Computed values

Task: estimate the r2SCAN result for PtTi3N2 (space group P63/mmc).
Answer: ε1 at 633 nm -6.1 and imaginary part of the relative permittivity at 633 nm 18

Q: What does r2SCAN give for tetragonal Sc5AgGa4 (space group P4/mmm, No. 123)?
A: The ε1 at 633 nm is -1.7 and the imaginary part of the relative permittivity at 633 nm is 22.

Task: estimate the r2SCAN result for trigonal Mg7Zr2 (space group P-31m, No. 162).
Answer: ε1 at 633 nm -13 and imaginary part of the relative permittivity at 633 nm 29

Task: estimate the r2SCAN result for monoclinic Y2Rh2Si (space group C2/c, No. 15).
Answer: ε1 at 633 nm 0.64 and imaginary part of the relative permittivity at 633 nm 16

Q: What does r2SCAN give for cubic LaScAgGa (space group F-43m, No. 216)?
A: The ε1 at 633 nm is -1.6 and the imaginary part of the relative permittivity at 633 nm is 14.

Q: What does r2SCAN give for rhombohedral Ca2GaAl3 (space group R-3m, No. 166)?
A: The ε1 at 633 nm is -7.5 and the imaginary part of the relative permittivity at 633 nm is 14.

Q: What does r2SCAN give for Sc6P2Te3S (space group C2/m)?
A: The ε1 at 633 nm is 3.4 and the imaginary part of the relative permittivity at 633 nm is 11.

Task: estimate the r2SCAN result for cubic Pt3Se4 (space group Fd-3m, No. 227).
Answer: ε1 at 633 nm 0.71 and imaginary part of the relative permittivity at 633 nm 22